Computed values

crystal; case; method; remark; reactive adsorption energy from the gas (negative if exothermic) [eV]
MeSO3H adsorbed on hydroxylated α-Al2O3(0001), with 15.3 bridging OH per nm²; coverage 0.73 per nm², reacted: split into CH3SO3 (unbound) and H (on O), 1 O-H bond opened; r2SCAN+rVV10; "not checked against measurements; other products may be lower"; -1.52
2,2,6,6-tetramethyl-3,5-heptanedione (enol) adsorbed on amorphous SiO2 with 2.1 OSiMe3 and 2.1 OH per nm²; coverage 0.69 per nm², reacted: C12H23O2 (with CH3 from the surface, on Si); rev-vdW-DF2//r2SCAN+rVV10; "not checked against measurements; one small patch, and a learned potential made the glass; the surface is metastable, as it has a lower form; other products may be lower"; -0.96
SiMe2Cl2 adsorbed on bare Si(100), with buckled dimers (p(2×2)); coverage 0.85 per nm², reacted: split into SiC2H6Cl (on Si) and Cl (on Si), 1 Si-Cl bond opened; RPBE-D3//r2SCAN+rVV10; "the same calculation in r2SCAN+rVV10 missed its lab check; other products may be lower"; -2.14
GeCl4 adsorption complex on OH-covered amorphous HfO2, with 6.7 OH groups/nm²; coverage 0.84 per nm², reacted: split into GeCl3 (on O) and Cl (on Hf), 1 Ge-Cl bond opened; ωB97M-V//r2SCAN+rVV10; "not checked against measurements; one small patch, and a learned potential made the glass; other products may be lower"; -1.55
XeF2 bound to hydroxylated monoclinic ZrO2(-111), areal density of bridging OH 4.5/nm²; coverage 0.75 per nm², reacted: split into Xe (unbound) and 2 × F (on Zr), 2 Xe-F bonds opened; HSE06-D3//r2SCAN+rVV10; "not checked against measurements; other products may be lower"; -3.40
O2 adsorbed on Ge(100)-(2×1), with one H on each dimer atom; coverage 0.78 per nm², reacted: 2 of its O on 1 Ge, inserted into a surface bond, and in the surface 1 Ge-Ge bond opened; RPBE-D3//r2SCAN+rVV10; "not checked against measurements; other products may be lower"; -1.05
SiH4 adsorbed at the bare (001) facet of anatase-phase TiO2; coverage 0.78 per nm², reacted: split into SiH3 (on O) and H (on Ti), 1 Si-H bond opened; ωB97M-V//r2SCAN+rVV10; "not checked against measurements; the real surface's reconstruction is left out; other products may be lower"; -1.60
SiCl2 on 2×1-reconstructed Si0.5Ge0.5(100) with both atoms of each dimer capped by one H; coverage 0.82 per nm², reacted: its Si on 1 Ge and 1 Si, inserted into a surface bond, and in the surface 1 Ge-Si bond opened; rev-vdW-DF2//r2SCAN+rVV10; "not checked against measurements; one random arrangement of the alloy; other products may be lower"; -1.87
SiH3(NiPr2) adsorbate on the clean (111) surface of iridium; coverage 0.98 per nm², reacted: split into SiC6H14N (on Ir) and 3 × H (on Ir), 3 Si-H bonds opened; rev-vdW-DF2; "the same calculation in r2SCAN+rVV10 missed its lab check; other products may be lower"; -3.90
ZnEt2 adsorbed on Ru(0001), with a quarter layer of O in hcp hollows (2×2); coverage 0.57 per nm², reacted: split into ZnC2H5 (on Ru) and C2H5 (on Ru), 1 Zn-C bond opened; vdW-DF2; "not checked against measurements; other products may be lower"; -1.05
ZnMe2 adsorbed on bare Cu(111); coverage 1.14 per nm², reacted: split into ZnCH3 (on Cu) and CH3 (on Cu), 1 Zn-C bond opened; r2SCAN+rVV10; this method missed its lab check; -1.37
AlCl3* on rutile SnO2(110) fluorinated with 4.7 on-top and 4.7 bridging F per nm²; coverage 0.78 per nm², reacted: split into AlFCl2 (with F from the surface, on F) and Cl (on Sn), 1 Al-Cl bond opened; RPBE-D3//r2SCAN+rVV10; "not checked against measurements; depends on the slab's thickness; counts from the monomer, though the vapour can be largely dimers; other products may be lower"; -1.45